formula; system; functional; remark; result
α-cristobalite SiO2(101) with 4.9 NH2 per nm²; "reaction N-H* + Si2Cl6 → N-Si(SiCl3)Cl2* + HCl (first ligand exchange; SiCl3 = trichlorosilyl), 1.63 nm² cell"; transition-state theory on ωB97M-V//r²SCAN+rVV10 with a CCSD(T) cluster correction; "r2SCAN+rVV10 missed its lab check on barriers; a higher saddle may lie on the way; the products lie above the transition state; the surface is metastable, as it has a lower form"; "log10 k (s⁻¹) for barrier crossing from the adsorbed state, 300 °C 9.1; log10 k (s⁻¹) for barrier crossing from the adsorbed state, 400 °C 9.7"
Si(100)-(2×1), with one OH and one H on each dimer, and every OH on the same side of the row; "reaction O-H* + O-Si(SiCl3)Cl2* → (O)2Si(SiCl3)Cl* + HCl (later ligand exchange; following O-H* + Si2Cl6 → O-Si(SiCl3)Cl2* + HCl; the grafted Si is bonded to one O of the surface; SiCl3 = trichlorosilyl), 1.18 nm² cell"; transition-state theory on ωB97M-V//r²SCAN+rVV10 with a CCSD(T) cluster correction; "r2SCAN+rVV10 missed its lab check on barriers; may be largely strain"; "log10 of the rate coefficient for crossing the barrier, in s⁻¹, at 100 °C -3.3; log10 of the rate coefficient for crossing the barrier, in s⁻¹, at 200 °C -0.2; log10 of the rate coefficient for crossing the barrier, in s⁻¹, at 300 °C 1.8; log10 of the rate coefficient for crossing the barrier, in s⁻¹, at 400 °C 3.2"
otherwise H-covered Si(110); "reaction Si2H6(g) → SiH3* + SiH3* (dissociative adsorption; SiH3 goes to the Ge atom and SiH3 to the Si atom) at two bonded surface atoms (bare Si and bare Ge), 1.25 nm² cell"; transition-state theory on rev-vdW-DF2//r²SCAN+rVV10; r2SCAN+rVV10 missed its lab check on barriers; "log10 k (s⁻¹) for barrier crossing from the adsorbed state, 800 °C 9.4; log10 k (s⁻¹) for barrier crossing from the adsorbed state, 1000 °C 9.8"